We ran scalar-relativistic MP2 on an isolated system of one neutral magnesium atom and one neutral titanium atom (lowest state found, E(AB) − E(A) − E(B)) (remark: not checked against measurements) and found that its pair potential V(r) at r = 1.6 Å is 7.502 eV, its pair potential V(r) at r = 1.8 Å is 4.435 eV, its pair potential V(r) at r = 2 Å is 2.610 eV, its pair potential V(r) at r = 2.2 Å is 1.478 eV, its pair potential V(r) at r = 2.4 Å is 0.840 eV and its pair potential V(r) at r = 2.6 Å is 0.439 eV. We ran scalar-relativistic ωB97M-V on an isolated system of one neutral oxygen atom and one neutral hafnium atom (lowest state found, E(AB) − E(A) − E(B)) (remark: not checked against measurements) and found that its pair potential V(r) at r = 0.2 Å is 9077.1 eV, its pair potential V(r) at r = 0.25 Å is 5536.9 eV, its pair potential V(r) at r = 0.3 Å is 3593.9 eV, its pair potential V(r) at r = 0.35 Å is 2401.0 eV, its pair potential V(r) at r = 0.4 Å is 1648.2 eV and its pair potential V(r) at r = 0.45 Å is 1165.4 eV. When an isolated system of one neutral copper atom and one neutral strontium atom (lowest state found, E(AB) − E(A) − E(B)) is calculated with scalar-relativistic Hartree-Fock (remark: not checked against measurements), the pair potential V(r) at r = 0.6 Å is 996.7 eV, the pair potential V(r) at r = 0.7 Å is 552.7 eV, the pair potential V(r) at r = 0.8 Å is 312.5 eV, the pair potential V(r) at r = 0.9 Å is 186.1 eV, the pair potential V(r) at r = 1 Å is 116.0 eV and the pair potential V(r) at r = 1.1 Å is 74.60 eV. We ran scalar-relativistic LDA on an isolated system of one neutral argon atom and one neutral rhenium atom (lowest state found, E(AB) − E(A) − E(B)) (remark: not checked against measurements) and found that its pair potential V(r) at r = 0.3 Å is 7795.3 eV, its pair potential V(r) at r = 0.35 Å is 5211.4 eV, its pair potential V(r) at r = 0.4 Å is 3595.4 eV, its pair potential V(r) at r = 0.45 Å is 2526.7 eV, its pair potential V(r) at r = 0.5 Å is 1814.0 eV and its pair potential V(r) at r = 0.6 Å is 1002.1 eV. When an isolated pair of neutral La atoms (lowest electronic state found, relative to the separate atoms) is calculated with scalar-relativistic Hartree-Fock (remark: not checked against measurements), the pair potential V(r) at r = 0.35 Å is 11151.0 eV, the pair potential V(r) at r = 0.4 Å is 7678.8 eV, the pair potential V(r) at r = 0.45 Å is 5455.6 eV, the pair potential V(r) at r = 0.5 Å is 3854.0 eV, the pair potential V(r) at r = 0.6 Å is 2115.7 eV and the pair potential V(r) at r = 0.7 Å is 1285.5 eV. We ran scalar-relativistic ωB97M-V on an isolated system of one neutral tellurium atom and one neutral rhenium atom (lowest state found, E(AB) − E(A) − E(B)) (remark: not checked against measurements; lacks spin-orbit coupling, which matters here) and found that its pair potential V(r) at r = 1.8 Å is 8.091 eV, its pair potential V(r) at r = 2 Å is 1.359 eV, its pair potential V(r) at r = 2.2 Å is -1.142 eV and its pair potential V(r) at r = 2.4 Å is -1.956 eV. When an isolated pair of neutral He and Sr atoms (lowest electronic state found, relative to the separate atoms) is calculated with scalar-relativistic LDA (remark: not checked against measurements), the pair potential V(r) at r = 0.7 Å is 77.57 eV, the pair potential V(r) at r = 0.8 Å is 51.00 eV, the pair potential V(r) at r = 0.9 Å is 34.81 eV, the pair potential V(r) at r = 1 Å is 24.24 eV, the pair potential V(r) at r = 1.1 Å is 16.99 eV and the pair potential V(r) at r = 1.2 Å is 11.90 eV. When the isolated neutral V–V diatomic system (lowest state found, E(AB) − E(A) − E(B)) is calculated with scalar-relativistic r2SCAN (remark: not checked against measurements; r2SCAN's free V atom has a configuration that isn't the lowest in CCSD(T)), the pair potential V(r) at r = 1.4 Å is 1.574 eV, the pair potential V(r) at r = 1.5 Å is -0.638 eV and the pair potential V(r) at r = 1.6 Å is -1.420 eV.